Simulation summary

Within transition-state theory on ωB97M-V//r2SCAN+rVV10, the reaction O-[C4H12NSi]* + RuCp2 → O-Ru(C5H5)* + [C4H12NSi]C5H5 (RuCp2 = bis(cyclopentadienyl)ruthenium) at a full inhibitor layer of bis(dimethylamino)dimethylsilane (bound by SiMe2(NMe2)2 + H* → SiC4H12N* + C2H7N; 2.1 per nm²), less one molecule per cell, on a-SiO2 with an OH site density of 4.1 sites/nm² (1.45 nm² slab cell, gas phase at 10 Pa) (remark: not checked against measurements; a higher saddle may lie on the way; from a constrained structure, not a true saddle; one patch of a glass that a learned potential made; the reference layer relaxed to a lower form; the slab has a lower form; with estimated vibrations) is found to have a log k (base 10, k in s⁻¹) for the surface reaction from the adsorbed state at 250 °C of -25.3.